Computed values

r2SCAN+rVV10 run on GaN(0001), with three F for every four top Ga atoms, ligand transfer F* + Hhfac → hfac* + HF, which hands hfac to a top Ga atom (originally bonded to 3 N and 3 F), 1.40 nm² cell (remark: other bonds change too; the polar slab has an unscreened field) finished: ΔE_ZPE for the barrier measured from the adsorbed state = -0.01 eV, zero-point correction to the adsorption energy before reaction = -0.04 eV, zero-point energy correction to the reaction energy, from separated reactants to separated products = -0.10 eV
PBE0-D3(BJ) on r2SCAN+rVV10 geometries run on HfAl2O5 with an amorphous structure, one Ar atom, at one cell's bottleneck, in a ring of 4 Al, 1 Hf and 5 O atoms, centred 1.84 Å from the nearest atom of the undisturbed glass, closest contact Ar to O 2.38 Å (remark: not checked against measurements; a learned potential made the glass; counted from a lower form of the glass) finished: bottleneck energy of the easiest diffusion path through the glass, relative to the most stable site = 2.61 eV
hybrid DFT (HSE06) run on wurtzite AlN (P63mc), Ge on Al's site next to a vacancy of Al, charge -1, spin 1/2, about Cs symmetry, nucleus: Al with 4 N at 1.89 to 1.91 Å, 2.79 Å from the atom with the most spin (remark: the isotropic part lacks core polarization) finished: isotropic component of the aluminum-27 hyperfine interaction = 2.73 MHz, ²⁷Al anisotropic hyperfine constant b (A∥ = a + 2b) = 0.37 MHz
RPBE//rev-vdW-DF2 run on Co(CO)3(NO)* → Co(CO)3* + NO* on the Co/Si-terminated CoSi(100) surface with 20.5 preadsorbed Co atoms/nm², in-plane cell area 1.17 nm² (remark: an adsorbed state may be short-lived; it may split as it lands) finished: reaction barrier measured from the adsorbed reactant = 0.11 eV
r2SCAN+rVV10//rev-vdW-DF2 run on reaction Co(CH2CHCH2)(CO)3(g) + 9/2 O2(g) → Co(cr) + 6 CO2(g) + 5/2 H2(g) (remark: this method missed its lab check, putting depositions too far uphill) finished: reaction energy from total electronic energies = -18.83 eV, reaction free energy at 200 °C with each gas at 1 bar = -20.48 eV, reaction free energy at 300 °C with each gas at 1 bar = -20.76 eV, reaction free energy at 400 °C with each gas at 1 bar = -21.05 eV
HSE06 on r2SCAN geometries run on gallium monophosphide (F-43m), lattice Ga atom given an initial recoil energy, one 13.1 eV recoil event along [0.27 -0.77 1] in a 144-atom cell at 0 K, 4-fold coordinated by P, launched 48° from the vector to a bonded neighbour, initial line of flight passing 0.9 Å from the Ga atom 3.8 Å ahead (remark: not checked against measurements) finished: stored energy E_stored of the displacement damage after structural relaxation = 6.54 eV
hybrid DFT (HSE06) run on quartz (silicon(IV) oxide) (P3221), S_O-Zr_Si complex, charge -1, spin 1/2, about C1 symmetry, nucleus: Zr with 3 O at 1.97 to 2.00 Å and 1 S at 2.47 Å, part of the defect and with the most spin (remark: not checked against measurements) finished: quadrupole interaction constant eQV_zz/h for zirconium-91 = -48.0 MHz, EFG asymmetry parameter η = 0.75
LC-ωPBE-D3(BJ)/SMD//B3LYP-D4 run on oxidation of the Si-Si bond in the silicon cluster model Si(SiH3)(OH)2-SiH3 by H2O2 in aqueous solution, microsolvated with 1 extra H2O, 1 mol·L⁻¹ etchant, oxidation in several steps (remark: this method missed its lab check; the change with temperature is unreliable) finished: log10 of the pseudo-first-order Eyring rate constant per bond in s⁻¹ at 80 °C and 1 mol/L etchant = -5.4